DFT results

crystal, symmetry, functional, electron Frohlich coupling, electron polaron binding [meV], electron polaron mass [m_e], hole Frohlich coupling, hole polaron binding [meV], hole polaron mass [m_e]
Ba₃P₁₄, P2₁/c, DFT (r2SCAN), 1.93, 28, 1.1, 2.54, 37, 2.3